r2SCAN predicts that calcium magnesium silicide (CaMgSi) (Pnma, no. 62) has a reaction energy for release of solid Mg of 0.29 eV per Mg atom and a first-step mass loss due to Mg release of 26.3 %.
r2SCAN gives ordered Mg₀.₇₅Hg₀.₂₅Te (P4̄3m, no. 215) (remark: the crystal is unstable) a reaction energy for release of solid Mg of 2.05 eV per Mg atom.
r2SCAN gives BiMg₃Rh₃ (R3̄m, no. 166) (remark: the crystal is unstable) a reaction energy for release of solid Mg of -0.43 eV per Mg atom.